Simulation summary

MoO2Br2* on H-precovered Mo(321), 10.8 H nm⁻², surface cell area 1.11 nm²
functional: RPBE//rev-vdW-DF2
remark: the same calculation in rev-vdW-DF2 missed its lab check on clean surfaces; it may split as it lands; a ligand has nearly left the adsorbed molecule
adsorbate binding energy (negative = attractive): -2.65 eV

gas-phase reaction Se(nPr)2 → Se(nPr) + nPr
functional: PBE0-D3(BJ)
initial-state Se-C bond length for the ligand that is lost: 1.950 Å
total Wiberg-Mayer bond order to the dissociating ligand: 0.99
k_rel (relaxed force constant) of the bond undergoing dissociation: 248 N/m
total Bader charge of the departing ligand in the reactant complex: -0.07 e
vertical electronic dissociation energy (unrelaxed fragments): 309 kJ mol⁻¹

a-In–Ga–Zn–O with cation ratio In:Ga:Zn = 5:1:3, Ga atom (neighbours O at 1.89, 1.89, 1.99 and 2.02 Å; H at 1.71 Å; nearest metal In at 3.01 Å; 1.71 Å from the defect) at an O vacancy holding one H (charge +1; as H on metal; the missing O was bonded to 1 Ga and 2 Zn; nearest metals Ga at 1.8 Å, Zn at 2.0 Å, Zn at 2.3 Å, Zn at 2.9 Å and Zn at 3.2 Å)
functional: LAK ΔSCF on r2SCAN geometries
remark: not checked against measurements; a learned potential made the glass; without the cell's charged background, about 0.2 eV higher per unit of positive charge
core-electron binding energy shift ΔCEBE of Ga 2p from the Ga mean in the defect-free film: 0.63 eV

CuAu-I ordered InGaAs2, arsenic–gallium divacancy, ordered alloy, ground-state structure in each charge state
functional: HSE
remark: not checked against measurements
lowest eigenvalue of the elastic dipole tensor in charge state 0 (positive for lattice expansion): -1.1 eV
intermediate eigenvalue of the elastic dipole tensor in charge state 0 (positive for lattice expansion): 0.0 eV
elastic dipole tensor, max. principal value (q = 0, > 0 for expansion): 4.1 eV

m-HfO2, substitutional As on the Hf site, charge 0, spin 1/2, about C1 symmetry, nucleus: O with 1 As at 1.80 Å and 2 Hf at 2.16 to 2.21 Å, 1.8 Å from the atom with the most spin
functional: HSE
remark: this charge is never the stable one
p-projected spin magnetization within the atom's PAW sphere: 0.082 electrons

S substituting for Si at the metastable form of the coincidence interface of Si-terminated NiSi2(111) with O-terminated α-quartz SiO2(0001), 1 solute per 0.88 nm², 7:4 surface unit cell match, twist angle 19.1°, SiO2 strain 2.4% and 2.4%
functional: r²SCAN
remark: not checked against measurements; an idealized interface, with no sites tried inside the SiO2; the partner has distorted; the clean interface may be only metastable; the two sides sheared, so it depends on the coverage; the solute relaxes over 1 Å off that site
minimum segregation energy over all sites, relative to a substitutional site in bulk NiSi2 (negative if bound): -1.89 eV

amorphous Si2N2O with 1.7 NH2, 3.4 OH and 3.4 NH per nm², reaction O-H* + MoOCl4 → O-MoCl4(OH)*, 1.18 nm² cell
functional: rev-vdW-DF2//r2SCAN+rVV10
remark: not checked against measurements; its edge-sharing tetrahedra may be unusually reactive; one patch of a glass that a learned potential made; the product is barely a minimum; the slab has a lower form
adsorbed-product state energy with respect to the isolated reactants: -0.35 eV

Co23B6 (Fm-3m, No. 225)
functional: RPBE//rev-vdW-DF2
remark: not checked against measurements; a lower electronic state may exist
ΔGf(200 °C), harmonic approximation: -0.146 eV/atom
ΔGf(300 °C), harmonic approximation: -0.147 eV/atom
ΔGf(400 °C), harmonic approximation: -0.148 eV/atom